Task: estimate the PET-MAD-S 1.6 (machine-learned potential) result for CaIn2Sb (P4/mmm) (remark: without LO-TO splitting).
Answer: highest-frequency Γ mode without LO–TO splitting 179 cm^-1

Task: estimate the PET-OMat-S (machine-learned potential) result for TiZrNbN2 (R3m) (remark: without LO-TO splitting).
Answer: highest-frequency Γ mode without LO–TO splitting 534 cm^-1

Q: What does SevenNet-0 (machine-learned potential) give for Ti2Ta3Hf3 (Immm) (remark: without LO-TO splitting)?
A: The highest-frequency Γ mode without LO–TO splitting is 172 cm^-1.

Task: estimate the BLYP result for IrIn2 (Fm-3m) (remark: without LO-TO splitting).
Answer: highest-frequency Γ mode without LO–TO splitting 129 cm^-1

Task: estimate the MACE-MPA-0 (machine-learned potential) result for Rh5Pd2Zn (I4/mmm) (remark: without LO-TO splitting).
Answer: highest-frequency Γ mode without LO–TO splitting 207 cm^-1

Q: What does rVV10 give for C4H4N8O2 (P21/c) (external pressure of 1.5 GPa) (remark: without LO-TO splitting)?
A: The highest-frequency Γ mode without LO–TO splitting is 3256 cm^-1.

Q: What does SevenNet-0 (machine-learned potential) give for La2Pd4Sn3Si (P-4m2) (remark: without LO-TO splitting)?
A: The highest-frequency Γ mode without LO–TO splitting is 201 cm^-1.

Q: What does DFT-LDA give for CS14 (R-3m) (remark: without LO-TO splitting)?
A: The highest-frequency Γ mode without LO–TO splitting is 1543 cm^-1.

Task: estimate the MACE-MPA-0 (machine-learned potential) result for Pb2HfTiO6 (P4/mmm) (remark: without LO-TO splitting).
Answer: highest-frequency Γ mode without LO–TO splitting 718 cm^-1

Task: estimate the MACE-MPA-0 (machine-learned potential) result for SrPd2GaAl (I-4m2) (remark: without LO-TO splitting).
Answer: highest-frequency Γ mode without LO–TO splitting 216 cm^-1

Task: estimate the MACE-MPA-0 (machine-learned potential) result for Bi2Sn3Sb6 (R3m) (remark: without LO-TO splitting).
Answer: highest-frequency Γ mode without LO–TO splitting 132 cm^-1

Q: What does MACE-MPA-0 (machine-learned potential) give for BaNdV2O5 (P4/mmm) (remark: without LO-TO splitting)?
A: The highest-frequency Γ mode without LO–TO splitting is 417 cm^-1.

Q: What does PET-MAD-S 1.6 (machine-learned potential) give for Cs3In3As2 (R-3m) (remark: without LO-TO splitting)?
A: The highest-frequency Γ mode without LO–TO splitting is 173 cm^-1.

Q: What does DFT (PBEsol) give for TiCoGe (P63mc) (remark: without LO-TO splitting)?
A: The highest-frequency Γ mode without LO–TO splitting is 285 cm^-1.

Q: What does MACE-MPA-0 (machine-learned potential) give for Nb2WTa5 (Imm2) (remark: without LO-TO splitting)?
A: The highest-frequency Γ mode without LO–TO splitting is 202 cm^-1.

Q: What does optPBE-vdW give for Cu2NiAl3 (P4/mmm) (remark: without LO-TO splitting)?
A: The highest-frequency Γ mode without LO–TO splitting is 348 cm^-1.

Q: What does DFT (PBEsol) give for InCuAl2O4 (P-6m2) (uniaxial [11-20] strain of -0.75%) (remark: without LO-TO splitting)?
A: The highest-frequency Γ mode without LO–TO splitting is 787 cm^-1.

Q: What does HSE06 hybrid DFT give for ScRhGaAl4 (P4/mmm) (remark: without LO-TO splitting)?
A: The highest-frequency Γ mode without LO–TO splitting is 364 cm^-1.

Q: What does DFT (PBEsol) give for Zr4MoC4 (I4/m) (remark: without LO-TO splitting)?
A: The highest-frequency Γ mode without LO–TO splitting is 667 cm^-1.

Task: estimate the MACE-MPA-0 (machine-learned potential) result for ZrTa2Si2 (P4/mbm) (remark: without LO-TO splitting).
Answer: highest-frequency Γ mode without LO–TO splitting 368 cm^-1

Task: estimate the MACE-MPA-0 (machine-learned potential) result for BaMgCu5P2 (P4/mmm) (remark: without LO-TO splitting).
Answer: highest-frequency Γ mode without LO–TO splitting 305 cm^-1

Task: estimate the r²SCAN+D3(BJ) result for C3F6 (P-1) (at 2 GPa) (remark: without LO-TO splitting).
Answer: highest-frequency Γ mode without LO–TO splitting 1824 cm^-1

Task: estimate the PET-OMat-S (machine-learned potential) result for Ba3CaS4 (P4/mmm) (remark: without LO-TO splitting).
Answer: highest-frequency Γ mode without LO–TO splitting 277 cm^-1

Task: estimate the PET-OMat-S (machine-learned potential) result for BaLa2Co (R-3m) (remark: without LO-TO splitting).
Answer: highest-frequency Γ mode without LO–TO splitting 147 cm^-1